{"formula": "Rb2Mg3SiAs4", "sg": "C222", "xc": "r2SCAN+rVV10", "mean atomic volume [Å3/atom]": 26.5}
{"formula": "monoclinic Nd5Cu5O13", "sg": "P2/m", "xc": "r2SCAN", "average net Bader charge per Nd atom [e]": 2.20, "average net Bader charge per Cu atom [e]": 1.12, "average net Bader charge per O atom [e]": -1.28}
{"formula": "tetragonal BaSrTi2O6", "sg": "P4/mmm", "xc": "r2SCAN shifted to the HSE06 gap", "direct-transition absorption onset at α = 1 × 10⁴ cm⁻¹ [eV]": 3.56, "calculated optical absorption onset relative to E_g [eV]": 0.28, "direct-transition absorption onset at α = 10 × 10⁴ cm⁻¹ [eV]": 3.94, "α_direct at λ = 589 nm [per μm]": 0.00, "ideal solar conversion efficiency of a 0.5 micron thick PV cell without phonon-assisted absorption [%]": 1.0}
{"formula": "KTl2Cu2F7", "sg": "I4/mmm", "xc": "r2SCAN+U", "calculated smallest direct band-gap energy E_g,dir [eV]": 1.93, "calculated electronic band gap E_g with SOC included [eV]": 1.93}
{"formula": "monoclinic Hf2GeSi", "sg": "P21/m", "xc": "r2SCAN", "DOS at E_F with SOC [per eV per atom]": 0.20}
{"formula": "hexagonal Ca3AuSn3Ge2", "sg": "P-62m", "xc": "r2SCAN", "R at λ = 450 nm [%]": 57, "R at λ = 550 nm [%]": 56, "R at λ = 633 nm [%]": 56, "R at λ = 650 nm [%]": 56}
{"formula": "tetragonal MnCuAl2", "sg": "P4/mmm", "xc": "r2SCAN", "real part of the dielectric function at 633 nm": 2.2, "imaginary part of the dielectric constant at a wavelength of 633 nm": 18}
{"formula": "monoclinic C8H14O6", "sg": "P21", "xc": "HSE06", "calculated smallest direct band-gap energy E_g,dir [eV]": 5.85, "calculated electronic band gap E_g with SOC included [eV]": 5.83}
{"formula": "monoclinic Cs2GeS3", "sg": "C2/m", "xc": "r2SCAN+rVV10", "EFG tensor eigenvalue V_zz for Ge [×10²¹ V/m²]": -9.39, "Ge-site field-gradient asymmetry parameter": 0.83, "unsigned quadrupole coupling constant (QCC) of Ge [MHz]": 44.5, "highest nuclear quadrupole resonance frequency of germanium [MHz]": 6.98}
{"formula": "tetragonal Rh9Ir2Pt", "sg": "P4/mmm", "xc": "r2SCAN", "ratio of absorption cross-section to particle volume for a small sphere suspended in water at wavelengths of 400 to 700 nm [μm²/μm³]": 6.5, "ratio of absorption cross-section to particle volume for a small sphere suspended in water at wavelengths of 700 to 1350 nm [μm²/μm³]": 1.5}
{"formula": "monoclinic Sr2NiPtO6", "sg": "Cm", "xc": "r2SCAN+U", "nearest-neighbour Pt–O distance [Å]": 1.94, "nearest-neighbour Ni–O distance [Å]": 2.02, "nearest-neighbour Sr–O distance [Å]": 2.47}
{"formula": "rhombohedral La2NiOsO6", "sg": "R-3", "xc": "r2SCAN+U", "nearest-neighbour Os–O distance [Å]": 2.01, "nearest-neighbour Ni–O distance [Å]": 2.06, "nearest-neighbour La–O distance [Å]": 2.39}